Simulation summary

* Mn2Pd3Ag4Au2 (C2/m): HSE06 (remark: doubtful: it includes the strain energy of another functional's geometry) energy of mixing ΔE_mix (reference states: Mn2Pd3Au6 and Mn2Pd3Ag6, both in space group C2/m) -20.98 meV/atom
* Ti2Al, (010) film, ~9 Å thick, outermost Al replaced by Cd: r2SCAN net magnetic moment μ 0.19 μ_B/atom